DFT results

r2SCAN+SOC gives Sn3Ta2Ti3Zr (No. 38) a DOS near E_F (about ±0.2 eV) of 0.529 states/eV per atom.
GGA-PBEsol gives AlCoIrNi (No. 47) a DOS near E_F (about ±0.2 eV) of 1.244 states/eV per atom, an average Fermi velocity of 2.487 10⁵ m/s, a near-E_F spin polarization of -25.94 %, a G_Hill of 88.71 GPa, a Young's modulus (Voigt–Reuss–Hill average) of 234.1 GPa and a maximum site-projected spin moment of 1.080 μB.
GGA-PBEsol predicts that AuCaGa3 (No. 107) has a density of 7.581 g/cm3, a mean nearest-neighbour (NN) spacing of 2.679 Å, an a of 4.161 Å, a unit-cell edge length c of 11.29 Å and a mean radius of the first coordination shell around the gallium site of 2.729 Å.
HSE06+D3 predicts that bismuth disulfide (No. 12) (remark: doubtful) has an average electron effective mass of 0.28 mₑ.
r2SCAN+D3(BJ) predicts that carbon ditelluride (No. 62) has an average electron effective mass of 0.87 mₑ.
r2SCAN+rVV10 gives CN4Si2 (No. 41) (ε = +1% along [010], all other strain components zero) (remark: doubtful) a hole effective mass (harmonic mean over directions) of 2.241 mₑ.
HSE06 hybrid DFT gives AlGa2N4Sc (No. 25) an a of 3.221 Å, a b lattice parameter of 6.534 Å, a unit-cell edge length c of 4.503 Å, a density of 4.686 g/cm3 and a mean nearest-neighbour (NN) spacing of 1.937 Å.
TASK gives ZrMo6P4 (P-6m2) a computed energy band gap of 0.0 eV.
GGA-PBEsol predicts that Ni3Se2 (Cmcm) (on the lattice of Ni3S2) has a computed energy band gap of 0.0 eV.
HSE06 hybrid DFT gives CCeO (No. 12) a computed energy band gap of 0.0 eV.
DFT-LDA gives As2CoRh (No. 26) (remark: doubtful: it includes the strain energy of another functional's geometry) a formation energy from the elements of -0.4 eV atom⁻¹.
RS-DDH gives CaF2 (Pnma) a computed energy band gap of 12.2 eV. Measurements on CaF2 (fluorite, Fm-3m) find a band gap of 12.2 eV (low temperature).
GGA-PBEsol gives Ca3Cr2O7 (No. 139) (remark: not the ground state) a lowest zone-center optical phonon frequency (negative if imaginary) of 85.47 cm^-1.
LAK predicts that FeKO3 (No. 148) has a maximum site-projected spin moment of 2.680 μB.
r2SCAN+D3(BJ)+SOC predicts that Ge3La4Si (No. 8) has a computed energy band gap of 0.0 eV.
r2SCAN meta-GGA gives BaZn2Bi2 (P-3m1) a DOS near E_F (about ±0.2 eV) of 0.064 states/eV per atom.